optB88-vdW run on orthorhombic AlAs3In2 (110) [Cmc21, No. 36], 12.4-Å-thick slab (remark: doubtful: it includes the strain energy of another functional's geometry) finished: surface energy per unit area = 0.61 J m-2
HSE run on Sc4Rh5In [P4/mmm], (101) surface, 12.6 Å film (remark: doubtful: it includes the strain energy of another functional's geometry) finished: surface energy per unit area = 2.19 J m-2
PBEsol+D3(BJ) run on KAg3Te2 [C2/m], (110) surface, 13.0 Å film (remark: doubtful: it includes the strain energy of another functional's geometry) finished: surface energy per unit area = 0.68 J m-2
GGA-PBEsol run on hexagonal ordered YTe0.5Se0.5 (11-20) [P63/mmc, No. 194], 6.1-Å-thick slab finished: surface energy per unit area = 0.97 J m-2
r²SCAN+rVV10 run on tetragonal AgAuMn (110) [I4mm, No. 107], 9.4-Å-thick slab finished: surface energy per unit area = 1.35 J m-2
GGA-PBEsol run on tetragonal Cu4MoPt5 (110) [P4/mmm, No. 123], 7.8-Å-thick slab finished: surface energy per unit area = 2.31 J m-2
r²SCAN+SOC run on tetragonal Au2InZn2 (100) [P4/mbm, No. 127], 11.7-Å-thick slab finished: surface energy per unit area = 0.76 J m-2
rMS-RPBEl run on monoclinic Au4Y (110) [C2/m, No. 12], 10.6-Å-thick slab (remark: doubtful: it includes the strain energy of another functional's geometry) finished: surface energy per unit area = 1.15 J m-2
GGA-PBEsol run on trigonal Ga3NPSb (11-20) [P3m1, No. 156], 3.7-Å-thick slab finished: surface energy per unit area = 0.21 J m-2
GGA-PBEsol run on trigonal Al2MoTi3 (10-10) [P-3m1, No. 164], 7.7-Å-thick slab finished: surface energy per unit area = 2.43 J m-2
MACE-MPA-0 (machine-learned potential) run on orthorhombic Al2CuNi3 (100) [Cmmm, No. 65], 3.5-Å-thick slab finished: surface energy per unit area = 1.96 J m-2
r²SCAN+D3(BJ)+SOC run on orthorhombic As2BGa2Sb (100) [Imm2, No. 44], 3.9-Å-thick slab (remark: doubtful: it includes the strain energy of another functional's geometry) finished: surface energy per unit area = 0.72 J m-2
GGA-PBEsol run on cubic At6Cs2Po (111) [Fm-3m, No. 225], 13.8-Å-thick slab finished: surface energy per unit area = 0.07 J m-2
HSE run on InGa2As3 [C2], (100) surface, 6.1 Å film finished: surface energy per unit area = 0.65 J m-2
SevenNet-l3i5 (machine-learned potential) run on tetragonal OScTi (110) [P4/nmm, No. 129], 6.6-Å-thick slab finished: surface energy per unit area = 0.78 J m-2
GGA-PBEsol run on beta-bismuth ferrite (001), 10.7-Å-thick slab (remark: not the ground state) finished: surface energy per unit area = 0.72 J m-2